First-principles data

NaSeO4 (P-1) by DFT-r2SCAN → calculated E<sub>g</sub> (direct) 3.900 eV
NiSrS<sub>2</sub>O (Cmcm) by AM05 → calculated E<sub>gap</sub> 0.00 eV
NaYCo4O8 (F-43m), -3% biaxial strain in the (001) plane, other dimensions held by DFT-PBEsol → strain energy 24.33 meV/atom, mean in-plane stress σ<sub>∥</sub> (positive = tensile) -12.86 GPa
NpSbS (P4/nmm) by DFT-HSE06 → calculated E<sub>gap</sub> 0.00 eV
PbSn2CdTe4 (Pmm2) by DFT-PBEsol → volume 30.7 Å³ per atom
VSn<sub>2</sub>Te<sub>4</sub> (P-1) by DFT-r2SCAN → formation energy -0.30 eV/atom
TiZrGeSi<sub>3</sub> (C2), under uniaxial strain of +3.6% in the [001] direction by DFT-PBEsol → volume 15.8 Å³ per atom
CuAg<sub>4</sub>Mo<sub>3</sub> (P2/m) by DFT-PBEsol → volume 15.5 Å³ per atom